Computed values

The reaction SnH3* → SnH2* + H* (decomposition of an adsorbed fragment; the group's H moves to a surface Ge atom that is two bonds from its site, and its Sn atom bonds to a surface Ge atom that is two bonds from its site) at the two atoms of one dimer (Ge-SnH3 and Ge-H) on otherwise uncovered germanium (001) surface with 2×1 periodicity (cell cross-section 2.56 nm² parallel to the surface) was studied in RPBE//r2SCAN+rVV10 (remark: not checked against measurements; a state with two lone dangling bonds may have a lower, spin-polarized form), where its reaction energy ΔE equals -0.03 eV.

Within optB86b-vdW on r2SCAN geometries, vacancy-mediated migration of Ca in CoSi₂ (space group #225) (substitutional on the Si site, paired with a Si vacancy, chemical potentials limited by the elemental phases or spontaneous vacancy formation, competing compounds neglected) (remark: the same calculation in r2SCAN missed its lab check; an upper bound; diffusion in real samples may be far faster) is found to have a Co-rich activation energy for diffusion via equilibrium vacancies of 1.85 eV and a Si-rich activation energy for diffusion via equilibrium vacancies of 2.52 eV.

Within DD-RSH-CAM, a W interstitial defect (Wᵢ) in Ge₄Se₃S (space group #2) (chemically ordered alloy) (remark: a lower state may be missing; spin-orbit coupling matters here, and is left out; less sure for a partly filled d or f shell; this method missed its lab check) is found to have a transition level ε(-2/0) measured from the VBM of 1.07 eV and a transition level ε(-2/0) measured down from the CBM of 0.34 eV.

F diffusion in fcc Ir along the Σ3 (111) symmetric tilt grain boundary with tilt axis [11̄0] was studied in RPBE (remark: the same calculation in r2SCAN missed its lab check), where its migration energy of the substitutional fluorine–iridium vacancy complex along [11̄0] equals 2.23 eV, its migration energy of the substitutional fluorine–iridium vacancy complex along [112̄] equals 2.23 eV, its E_m of interstitial F along [11̄0] equals 1.04 eV and its E_m of interstitial F along [112̄] equals 1.04 eV.

Within HISS, Sn on Hf's site next to interstitial Li in monoclinic HfO2 (space group P21/c) (net spin 1 μB at charge 0 and 0 μB at charge -1, in a metastable form at charge 0) (remark: one charge is never the lowest (negative U); the host also self-traps holes; such barriers missed their lab check, and real ones can be far lower) is found to have an activation barrier for capture of a hole at charge -1, Marcus model of 2.32 eV.

A defect pair of Ga at a substitutional site and a Mn interstitial defect (Ga_Si–Mnᵢ) in diamond cubic Si (charge 0, spin 2, about Cs symmetry, nucleus: Si with 3 Si at 2.35 to 2.39 Å, 1 Ga at 2.47 Å and 1 Mn at 2.70 Å, 2.7 Å from the atom with the most spin, mean of 2 alike) was studied in HSE06, where its net spin within the atom's Voronoi cell equals 0.026 electrons, its local s-channel spin population (PAW-sphere projection) equals 0.003 electrons and its l = 1 component of the spin population in the atom's PAW sphere equals 0.012 electrons.

Within LC-ωPBE-D3(BJ)/SMD//B3LYP-D4 with no outer waters, the aqueous conversion of [In(C3H4N2)2(OH)(H2O)3]²⁺ (octahedral, singlet, ligand bound by 2 ring N, protonated at ring N ×2) to [In(C3H4N2)2(OH)(H2O)2]²⁺ (trigonal bipyramidal, singlet, ligand bound by 2 ring N, protonated at ring N ×2) (balanced by liquid water; ligand, in any protonation state: imidazole) (remark: not checked against measurements) is found to have a standard Gibbs free energy change at 25 °C of 8.9 kJ/mol.

Within HISS, the Ge dangling bond backed by Si_2Ge, with added F, in the interface region of SiO₂ on a strain-relaxed Si₀.₇₅Ge₀.₂₅(001) substrate (0.9 angstroms inside the Si₀.₇₅Ge₀.₂₅ from interface 1) (remark: one site in one model; shallow levels aren't counted; a lower structure may be missing) is found to have a stable charge state q for E_F anywhere in the Si₀.₇₅Ge₀.₂₅ band gap of 0.00 e.

Within r2SCAN, an In atom (with a share of the trapped electrons; neighbours O at 2.09, 2.12 and 2.22 Å; nearest metal Ga at 2.74 Å; 1.74 Å from the defect) at an O vacancy with one H 3.6 Å away (charge -1; as H on metal; the missing O was bonded to 3 In; the metals nearest to the vacant site are Ga at 1.7 Å, In at 1.7 Å, In at 2.3 Å, In at 3.1 Å and In at 3.1 Å) in amorphous oxide with a metal composition of In:Ga:Zn = 3:1:1 (remark: a learned potential made the glass; it may ionize in a larger cell; metals trap two of the electrons, and in HSE06 such forms are almost never as stable as charge +1) is found to have a gain ΔN_s in sphere-integrated s-state occupation, referenced to the same atom in the defect-free system of 0.15.

Mn on Zn's site in wurtzite ZnO (space group P63mc) (charge +1, 4 unpaired electrons, no free-carrier scattering, 1e20 defects/cm³, averaged over directions) was studied in r2SCAN + T-matrix and Boltzmann transport (remark: this method missed its lab check on dopants that give free carriers; the defect's scattering is probably a little low; leaves out scattering by the defect's spin or reorientation), where its lattice contribution to thermal conductivity at room temperature including boundary scattering with L_b = 20 nm equals 9.82 W/(m·K), its lattice contribution to thermal conductivity at room temperature including boundary scattering with L_b = 100 nm equals 17.9 W/(m·K) and its lattice contribution to thermal conductivity at room temperature including boundary scattering with L_b = 1000 nm equals 27.3 W/(m·K).

A defect pair of an Al-on-Ti substitution and a F-on-O substitution (Al_Ti–F_O) in tetragonal TiSrO₃ (space group #140) (charge +1, spin 1/2, on the O site with 4 Sr and 2 Ti at a mean 2.49 Å, about C1 symmetry, nucleus: Sr with 11 O at 2.68 to 2.82 Å and 1 F at 2.94 Å, 2.72 Å from the atom with the most spin) was studied in PBEsol on HSE06 geometries (remark: some of the distortion may be the host's own; the sign means little, as η is near 1), where its nuclear quadrupole coupling constant of ⁸⁷Sr equals 14.4 MHz.

Within HSE06, Al on Zr's site next to Ga on Zr's site in monoclinic ZrO2 (space group P21/c) (charge -1, spin 1/2, about C1 symmetry, nucleus: Zr with 7 O at 2.05 to 2.28 Å, 3.44 Å from the atom with the most spin) (remark: this charge is never the stable one) is found to have a ⁹¹Zr quadrupole coupling constant C_Q of -26.0 MHz, an asymmetry parameter of the electric-field-gradient (EFG) tensor of 0.46, a net spin within the atom's Voronoi cell of -0.001 electrons and a d contribution to the site's PAW-sphere spin magnetisation of -0.001 electrons.

Within RPBE//rev-vdW-DF2, SiH₃ adsorbate on Co/Si-terminated CoSi(100) with a preadsorbed iPr-amd density of 1.3 nm⁻² (1.56 nm² cell, iPr-amd: N,N'-diisopropylacetamidinate) (remark: the same calculation in rev-vdW-DF2 missed its lab check on clean surfaces) is found to have a formation energy w.r.t. SiH₄(g) + H₂(g) of -0.66 eV.

an MFM capacitor of tetragonal (P4mm) PbTiO₃ (001) with its VN(001) top and bottom electrodes shorted (16 cation planes thick, ending in TiO2 below and PbO above, rock-salt VN strained to fit the film, abrupt single-domain model, polarized away from the top interface, at the interface that the polarization points toward) was studied in r2SCAN+rVV10 (remark: not checked against measurements; the electrode is strained by up to 5.3%), where its height of the first electrode layer above the film's outermost cations equals 1.97 angstrom, its out-of-plane buckling of the electrode's atomic layer adjacent to the film equals 0.23 angstrom, its Bader charge summed over the near half of the electrode, per interface area equals -0.18 e/nm², its average Bader charge per O atom in the film's outermost O layer equals -1.27 e and its maximum O–cation rumpling at the film's termination (positive for O outward) equals -0.14 angstrom.

Within r2SCAN on r2SCAN+rVV10 geometries, an O atom (in C4H13N2O3Si; bonded to 2 O) of the adsorbed product of the step O-SiH(NMe2)2* + O3 → O-Si(NMe2)2(OOOH)* (earlier: SiH(NMe2)3 binds at O-H and loses NMe2 as HNMe2) on (101)-oriented α-cristobalite SiO₂ with a single-silanol surface concentration of 4.9 × 10¹⁴ cm⁻² (0.61 nm⁻² coverage) (remark: the product may have lower forms) is found to have a ground-state partial charge on O from Bader analysis of -0.04 e.

Within HSE06 on r2SCAN geometries, a Ga atom (bonded to 4 O and 1 H; to 4 O without the defect; 2.03 Å from the defect) at interstitial H (charge -1; as H on metal; nearest metals Zn at 1.7 Å, Ga at 2.0 Å, Zn at 2.0 Å, Ga at 3.1 Å and Zn at 3.2 Å) in amorphous oxide with a metal composition of In:Ga:Zn = 2:1:2 (remark: such values missed their lab check; a learned potential made the glass; usually not the lowest form at this charge) is found to have a ⁷¹Ga NMR quadrupolar coupling parameter C_Q of -24.9 MHz.